Calculated properties

crystal  space group  case  method  remark  result
non-crystalline HfO2 layer over a non-crystalline Al2O3 underlayer  -  O atom (bonded to 3 Hf at 2.06 to 2.22 Å; 3.3 Å from the defect's centre; 2.6 Å into the amorphous HfO2 from the interface) at an O vacancy (charge +2; 0.3 Å into the amorphous Al2O3 from the interface) in a stack  HSE06 ΔSCF  atoms' shifts narrowly missed their lab check; one small model of the interface; includes a wider rearrangement of the stack; atoms move off their sites; the defect has rebonded away from its first site; not converged with the cell's size  O 1s core-level shift relative to the same atom in the defect-free structure 1.30 eV
In-Ga-Zn oxide (amorphous, 2:1:1 metal atomic ratio)  -  O atom (neighbours Zn at 1.98 Å (which has 5 O), In at 2.02 Å (5 O), In at 2.15 Å (6 O); 3.02 Å from the defect) at an O vacancy (charge 0; the missing O was bonded to 2 In and 1 Ga; nearest metals Ga at 1.6 Å, In at 1.9 Å, In at 2.6 Å, Zn at 2.7 Å and Zn at 2.9 Å)  r2SCAN ΔSCF  not checked against measurements; a learned potential made the glass  oxygen 1s core-level binding energy minus its mean value in the film without defects -0.41 eV
a-InGaO (In:Ga = 3:1)  -  O atom (of those within 4 Å) whose 1s level changes most at an O vacancy holding one H (charge +1)  r2SCAN ΔSCF  not checked against measurements; a learned potential made the glass; without the cell's charged background, about 0.2 eV higher per unit of positive charge; some sites include a lasting rearrangement of the glass  O 1s core-level shift (CLS) averaged over 12 sites and referenced to the mean O binding energy in the defect-free film 0.05 eV; O 1s core-level binding energy shift relative to the O average in the defect-free film (minimum over 12 sites) -0.53 eV; highest O 1s core-level shift among 12 sites, relative to the mean O 1s binding energy of the defect-free film 0.58 eV; mean core-level binding-energy shift ΔEB of O 1s (3 sites bonded to 2 In and 1 Ga, zero at the O average of the defect-free film) -0.06 eV; O 1s ⟨ΔEb⟩ over the 4 sites with bonds to 4 In (zero at the mean O binding energy of the film without defects) -0.13 eV
MIM structure with a monoclinic HfO2(010) dielectric, TiN(001) electrodes and 7.5 × 10¹⁴ cm⁻² of excess O  -  O atom (bonded to 1 Al at 1.87 Å and 3 Hf at 2.18 to 2.21 Å; bonded to the added Al; 4.4 Å into the monoclinic HfO2(010) from the electrode's outer plane) at Al on Hf's site (3.4 Å into the monoclinic HfO2(010) from the electrode's outer plane) in a stack  r2SCAN ΔSCF  atoms' shifts narrowly missed their lab check; one small model of the interface; the shift's zero is unsure by a few tenths of an eV  ΔBE(O 1s) vs. the defect-free m-HfO2(010) mean at 3–5.5 Å from the metal 0.44 eV
model 3 of a 4H-SiC slab with SiO2-covered polar surfaces  -  O atom (bonded to 2 Si at 1.59 to 1.60 Å with an angle of 162°; 3.4 Å from the defect's centre; 1.9 Å into the amorphous SiO2 from the interface at the C face (000-1) of 4H-SiC) at a C dangling bond (backed by three Si) with added F (charge 0; at the interface at the C face (000-1) of 4H-SiC) in a stack  PBEsol ΔSCF on HSE06 geometries  atoms' shifts narrowly missed their lab check; one small model of the interface  O 1s core-level shift relative to the same atom in the defect-free structure -0.11 eV; initial-state contribution to the O 1s core-level shift relative to the same atom without the defect -0.14 eV; final-state term of ΔEB(O 1s) relative to the same atom in the defect-free model 0.03 eV
SiO2 on Si(001) (model 3)  -  O atom (bonded to 2 Si at 1.62 to 1.65 Å with an angle of 132°; 3.1 Å from the defect's centre; 1.5 Å into the amorphous SiO2 from the interface) at a Si dangling bond (backed by three Si, a centre of the Pb family) (charge 0; spin moment 1 μB; 0.9 Å into the Si from the interface) in a stack  HSE06 ΔSCF  atoms' shifts narrowly missed their lab check; one small model of the interface; the mean of any spin-split line  O 1s core-level shift with respect to the mean binding energy in the interior of a-SiO2 without the defect -0.83 eV
a-InGaZnO4 at a low density of 5.53 g/cm³  -  O atom (neighbours Ga at 1.85 Å (which has 4 O), Ga at 1.86 Å (4 O), In at 2.21 Å (5 O); 2.96 Å from the defect) at an O vacancy holding one H (charge +1; as H on metal; the missing O was bonded to 2 In and 1 Ga; nearest metals Ga at 2.0 Å, In at 2.1 Å, In at 2.7 Å, Ga at 3.0 Å and Zn at 3.3 Å)  LAK ΔSCF on r2SCAN geometries  not checked against measurements; a learned potential made the glass; without the cell's charged background, about 0.2 eV higher per unit of positive charge  oxygen 1s core-level binding energy minus its mean value in the film without defects 0.25 eV
low quartz (SiO2)  -  substitutional S on the O site neighboring a Si vacancy (SO–VSi), charge 0, atom: O with 1 S at 1.62 Å and 1 Si at 1.69 Å, 1.5 Å from the defect  r2SCAN ΔSCF  such values missed their lab check  O 1s BE shift vs. pristine crystal 0.91 eV; initial-state component of the oxygen 1s XPS chemical shift, referenced to the defect-free host 1.64 eV; screening contribution to the O 1s binding-energy shift with respect to the pristine crystal -0.73 eV
clean Rh(111)  -  O atom (in CO; bonded to C) of the adsorbed product of the step Ru(dmbd)(CO)3 → Ru(dmbd)(CO)2* + CO* (dmbd = 2,3-dimethylbutadiene), adsorbate coverage of 1.01 per nm²  PBEsol ΔSCF on r2SCAN+rVV10 geometries  not checked against measurements; the product may have lower forms  ΔEB(O 1s) with Φ of the adsorbate-free surface added, referenced to the O site bonded to C in gaseous Ru(2,3-dimethylbutadiene)(CO)3 -3.39 eV
non-crystalline La2O3 layer over a non-crystalline HfO2 underlayer  -  mean line of the regular O atoms inside the amorphous HfO2 in a stack  r2SCAN ΔSCF on HSE06 geometries  one small model of the interface; includes this model's interface dipole  O 1s binding energy shift relative to the average inside the amorphous La2O3 1.41 eV
bare Cu(111)  -  O atom (bonded to C and Hf, and to Cu of the surface; one of 2 alike) of intact adsorbed Hf(OMe)4, coverage 1.14 per nm²  r2SCAN ΔSCF on r2SCAN+rVV10 geometries  not checked against measurements  core-level O 1s binding-energy shift (relative to O bonded to C and Hf in gaseous Hf(OMe)4, after adding the adsorbate-free surface's work function) -0.96 eV; initial-state part of the O 1s shift (relative to O bonded to C and Hf in gaseous Hf(OMe)4, after adding the adsorbate-free surface's work function) 1.52 eV; final-state (screening) part of the O 1s shift (relative to O bonded to C and Hf in gaseous Hf(OMe)4, after adding the adsorbate-free surface's work function) -2.48 eV
Al-doped HfO2/SiO2 on Si(001)  -  O atom (bonded to 2 Si at 1.59 to 1.66 Å with an angle of 150°; 3.3 Å from the defect's centre; 1.0 Å into the amorphous SiO2 from the Si/SiO2 interface at the channel's upper face) at a Si dangling bond (backed by three Si) (charge -1; 0.3 Å into the Si from the Si/SiO2 interface at the channel's upper face) in a stack  HSE06 ΔSCF  atoms' shifts narrowly missed their lab check; one small model of the interface  O 1s core-electron binding energy (CEBE) minus its mean inside the amorphous SiO2 on the channel's top face without the defect -1.21 eV
O/TiN(111) (1 ML in bulk-continuation N sites, 1/3 of the O present as OH)  -  O atom (bonded to 2 O, and to Ti of the surface) of intact adsorbed O3, adsorbate coverage of 1.08 per nm²  RPBE ΔSCF on r2SCAN+rVV10 geometries  not checked against measurements; an idealized termination; at best metastable, as a reacted form is lower; a bond of the surface opens  core-level O 1s binding-energy shift (relative to O bonded to 2 O in gaseous O3, after adding the adsorbate-free surface's work function) -9.73 eV
Al2O3 film on the Ga-terminated GaAs(001) substrate  -  O atom (bonded to 3 Al at 1.78 to 1.87 Å; 6.0 Å into the amorphous Al2O3 from the interface) in a stack  PBEsol ΔSCF on HSE06 geometries  atoms' shifts narrowly missed their lab check; one small model of the interface  O 1s binding energy shift relative to the average inside the amorphous Al2O3 0.45 eV; O 1s BE shift due to initial-state effects, relative to the average BE inside the a-Al2O3 layer 0.35 eV; screening contribution to the O 1s binding energy shift relative to the average in the amorphous Al2O3 interior 0.10 eV
In-Ga-Zn oxide (amorphous, 5:1:6 metal atomic ratio)  -  O atom (neighbours Zn at 1.93 Å (which has 3 O), Zn at 2.03 Å (4 O), In at 2.06 Å (4 O), Zn at 2.15 Å (4 O); 2.59 Å from the defect) at interstitial H (charge -1; as H on metal; nearest metals Zn at 1.7 Å, Zn at 1.7 Å, Zn at 1.8 Å, In at 2.9 Å and Zn at 3.3 Å)  HSE06 ΔSCF on r2SCAN geometries  not checked against measurements; a learned potential made the glass; usually not the lowest form at this charge; includes a lasting rearrangement of the glass; without the cell's charged background, about 0.2 eV higher per unit of positive charge  oxygen 1s core-level binding energy minus its mean value in the film without defects 0.23 eV
amorphous Al2O3 on the (001) surface of SnO  -  O atom (bonded to 3 Al at 1.75 to 1.86 Å; 0.8 Å into the amorphous Al2O3 from the interface) in a stack  r2SCAN ΔSCF on HSE06+D3(BJ) geometries  atoms' shifts narrowly missed their lab check; one small model of the interface; includes this model's interface dipole  ΔEB(O 1s) referenced to the average line position inside the SnO 1.37 eV
monoclinic HfO2  P21/c  S on O's site next to a vacancy of O, charge +2, on the O site with 3 Hf at 2.04 to 2.14 Å, atom: O with 4 Hf at 2.12 to 2.33 Å, 2.3 Å from the defect  PBEsol ΔSCF on r2SCAN geometries  such values missed their lab check  O 1s core-level shift relative to the same site in the perfect crystal 0.76 eV; O 1s core-level binding energy shift relative to the average over O sites in the perfect crystal 0.99 eV
amorphous Ga2O3  -  O atom (neighbours Ga at 1.84 Å (which has 5 O), Ga at 1.93 Å (6 O), Ga at 2.12 Å (5 O), Ga at 2.15 Å (5 O)), defect-free, quenched sample 1  LAK ΔSCF on r2SCAN geometries  not checked against measurements; a learned potential made the glass  oxygen 1s core-level binding energy minus its mean value in the film without defects -0.24 eV
zinc-blende GaAs  F-43m  B on Ga's site next to O on As's site, charge -1, atom: O with 1 B at 1.31 Å and 1 Ga at 1.97 Å, part of the defect  HSE06 ΔSCF on r2SCAN geometries  such values missed their lab check; one k-point can split like atoms by about 0.3 eV  O 1s XPS chemical shift vs. O on the As site (q = +1) -0.24 eV
In-Ga-Zn oxide (amorphous, 2:1:2 metal atomic ratio)  -  O atom (neighbours Ga at 1.85 Å (which has 4 O), Ga at 1.93 Å (5 O), In at 2.23 Å (5 O); 2.57 Å from the defect) at an O vacancy (charge 0; the missing O was bonded to 1 In, 1 Ga and 1 Zn; nearest metals Zn at 1.7 Å, In at 1.8 Å, Ga at 2.4 Å, Zn at 2.9 Å and In at 3.2 Å)  HSE06 ΔSCF on r2SCAN geometries  not checked against measurements; a learned potential made the glass  oxygen 1s core-level binding energy minus its mean value in the film without defects 0.06 eV
unfunctionalized (0001) face of hexagonal La2O3  -  surface O atom (bonded to 2 La, and to Hf of the adsorbate; 1.1 Å above the adsorbate-free surface's top heavy atom) beside the adsorbed product of the step Hf(NMe2)4 → Hf(NMe2)3* + NMe2*, adsorbate coverage of 0.83 per nm²  r2SCAN ΔSCF on r2SCAN+rVV10 geometries  its lab check passed, but had no case like this; the substrate's O line converged slowly; the product may have lower forms; a little less sure, as it converged slowly  O 1s chemical shift referenced to the substrate's own O 1s line 0.18 eV; screening component of the substrate-referenced oxygen 1s binding-energy shift 0.24 eV
clean Ta(110)  -  O atom (in OH; bonded to H, and to 3 Ta of the surface) of reacted H2O (split into OH (on Ta) and H (on Ta)), adsorbate coverage of 0.81 per nm²  RPBE ΔSCF on r2SCAN+rVV10 geometries  not checked against measurements; other products may be lower  EB(O 1s) + Φ(adsorbate-free surface) − EB(O 1s of O bonded to 2 H in gas-phase H2O) -2.53 eV
In-Ga-Zn oxide (amorphous, 3:1:2 metal atomic ratio)  -  O atom (neighbours Ga at 1.82 Å (which has 4 O), Zn at 1.93 Å (4 O), Zn at 1.97 Å (4 O); 3.84 Å from the defect) at an O vacancy holding one H (charge -1; as H on metal; the missing O was bonded to 2 In and 1 Ga; nearest metals Ga at 1.8 Å, In at 2.2 Å, In at 2.4 Å, Ga at 3.4 Å and Zn at 3.5 Å)  LAK ΔSCF on r2SCAN geometries  not checked against measurements; a learned potential made the glass; it may ionize in a larger cell; metals trap two of the electrons, and in HSE06 such forms are almost never as stable as charge +1; without the cell's charged background, about 0.2 eV higher per unit of positive charge  oxygen 1s core-level binding energy minus its mean value in the film without defects -0.30 eV
amorphous In-Ga oxide (In:Ga = 1:1)  -  O atom (neighbours Ga at 1.88 Å (which has 5 O), Ga at 2.02 Å (5 O), In at 2.20 Å (6 O), In at 2.23 Å (5 O)), defect-free, quenched sample 2  HSE06 ΔSCF on r2SCAN geometries  not checked against measurements; a learned potential made the glass  oxygen 1s core-level binding energy minus its mean value in the film without defects 0.20 eV
bare monoclinic-phase ZrO2 (-111) substrate  -  O atom (bonded to C; one of 3 alike) of intact adsorbed Mo(CO)6, adsorbate coverage of 0.75 per nm²  PBEsol ΔSCF on r2SCAN+rVV10 geometries  not checked against measurements  core-level O 1s binding-energy shift (relative to O bonded to C in gaseous hexacarbonylmolybdenum) -1.66 eV
amorphous Al2O3 on amorphous InGa3Zn2O8  -  O atom (bonded to 1 H at 0.99 Å, 1 Al at 1.83 Å and 1 Ga at 1.96 Å; bonded to the added H; at the interface) at an O vacancy with added 2 H (charge +4; 0.7 Å into the amorphous InGa3Zn2O8 from the interface) in a stack  r2SCAN ΔSCF on HSE06 geometries  atoms' shifts narrowly missed their lab check; one small model of the interface; includes a wider rearrangement of the stack; the passivant doesn't stay bonded at the defect  O 1s core-level shift relative to the same atom in the defect-free structure 3.18 eV
hydroxylated wurtzite ZnO(0001), with 5.6 bridging OH per nm²  -  O atom (in ClMoO2; bonded to Mo, and to Zn of the surface) of the adsorbed product of the step O-H* + MoO2Cl2 → O-MoO2Cl* + HCl, coverage 0.92 per nm²  PBEsol ΔSCF on r2SCAN+rVV10 geometries  not checked against measurements; the slab has an unscreened polarization field; the product may have lower forms; less sure, as electrons probably drifted into a level that the hole pulls down  O 1s core-level shift with respect to Mo-bound O in gaseous MoO2Cl2 -4.75 eV
α-Al2O3  R-3c  Ca on Al's site, charge -1, atom: O with 3 Al at 1.79 to 1.91 Å and 1 Ca at 2.08 Å, 2.1 Å from the defect  HSE06 ΔSCF on r2SCAN geometries  such values missed their lab check  O 1s BE shift vs. pristine crystal -1.06 eV
a-InZnO (In:Zn = 2:1)  -  O atom (neighbours Zn at 2.04 Å (which has 5 O), In at 2.08 Å (5 O), In at 2.14 Å (6 O), Zn at 2.22 Å (5 O)), defect-free quenched configuration #1  LAK ΔSCF on r2SCAN geometries  not checked against measurements; a learned potential made the glass  oxygen 1s core-level binding energy minus its mean value in the film without defects -0.51 eV
In-Ga-Zn oxide (amorphous, 1:4:1 metal atomic ratio)  -  O atom (neighbours Ga at 1.87 Å (which has 4 O), Ga at 1.95 Å (4 O), Ga at 2.14 Å (5 O), Ga at 2.30 Å (6 O); 3.93 Å from the defect) at an O vacancy holding one H (charge +1; as H on metal; the missing O was bonded to 1 In and 2 Ga; nearest metals Ga at 1.9 Å, In at 2.5 Å, Ga at 2.9 Å, Ga at 2.9 Å and Ga at 3.3 Å)  HSE06 ΔSCF on r2SCAN geometries  not checked against measurements; a learned potential made the glass; without the cell's charged background, about 0.2 eV higher per unit of positive charge  oxygen 1s core-level binding energy minus its mean value in the film without defects 0.22 eV
non-crystalline Al2O3 layer over a non-crystalline InGaZn4O7 underlayer  -  O atom (bonded to 1 H at 0.96 Å, 1 Al at 1.90 Å and 1 In at 2.26 Å; bonded to the added H; 1.2 Å into the amorphous Al2O3 from the interface) at an O vacancy with added 2 H (charge +2; 0.1 Å into the amorphous Al2O3 from the interface) in a stack  HSE06 ΔSCF  atoms' shifts narrowly missed their lab check; one small model of the interface; includes a wider rearrangement of the stack; atoms move off their sites  O 1s core-level shift relative to the same atom in the defect-free structure 1.86 eV
amorphous In-Zn oxide (In:Zn = 1:2)  -  O atom (of a hydroxyl; neighbours Zn at 2.04 Å (which has 4 O), Zn at 2.06 Å (3 O), Zn at 2.10 Å (5 O); H at 0.970 Å; 0.97 Å from the defect) at interstitial H (charge -1; as a hydroxyl; nearest metals Zn at 2.5 Å, Zn at 2.5 Å, Zn at 2.6 Å, Zn at 2.6 Å and In at 2.7 Å)  LAK ΔSCF on r2SCAN geometries  a learned potential made the glass; it may ionize in a larger cell; metals trap two of the electrons, and in HSE06 such forms are almost never as stable as charge +1; without the cell's charged background, about 0.2 eV higher per unit of positive charge  oxygen 1s core-level binding energy minus its mean value in the film without defects 1.53 eV